Within HSE06 hybrid DFT, cubic TiCsBO4 in F-43m is found to have a computed energy gap of 5.7 eV.

triclinic VFeCaO5 in P-1 was studied in r2SCAN meta-GGA, where its volume equals 12 Å³ per atom.

monoclinic Cr2CuS4 in P21/m was studied in DFT (PBE), where its maximum on-site magnetic moment equals 2.49 μB, its saturation magnetization equals 0.50 T, its modulus of the electron spin polarization P(EF) equals 97 % and its energy of the lowest non-ferromagnetic order relative to the ferromagnetic state equals 19 meV per magnetic atom. As measured, Cr2CuS4 (spinel, Fd-3m) has a saturation moment per atom of 0.654 μB (4 K).

Within r2SCAN meta-GGA, tetragonal Co2YS in P4mm (nonmagnetic calculation) is found to have a shear modulus of 66 GPa and an elastic modulus (E) of 169 GPa.

Within r2SCAN meta-GGA, orthorhombic RuP4 in C2221 is found to have a net magnetization of 0.0 Bohr magnetons per atom.

Within r2SCAN meta-GGA, orthorhombic NiAsP in Pmn21 is found to have a density ρ of 6.08 g/cm3, a cohesive energy Ec of 3.97 eV/atom and a Fermi-level density of states of 0.317 per eV per atom.

Within r2SCAN meta-GGA, hexagonal TaPaBaO6 in P-6c2 is found to have a density ρ of 6.91 g/cm3, an E_hull (compound itself excluded from the hull) of 59 meV/atom and a cohesive energy Ec of 7.19 eV/atom.

Within r2SCAN meta-GGA, tetragonal SnSrBaO4 in I4mm is found to have a net magnetization of 0.0 Bohr magnetons per atom.

MnBr2 in C2/m was studied in r²SCAN+U+rVV10, where its net magnetization equals 0.6 Bohr magnetons per atom.

Within r²SCAN+U+rVV10, monoclinic ScFeSrO4 in P21/m is found to have a computed energy gap of 2.5 eV.

Within r2SCAN meta-GGA, MgIr4Zn3 in P4/mmm is found to have a ΔEf of -0.2 eV/atom.

Within r²SCAN+U, rhombohedral CrSbO3 in R3m is found to have a density ρ of 5.88 g/cm3 and an E_hull (compound itself excluded from the hull) of 131 meV/atom.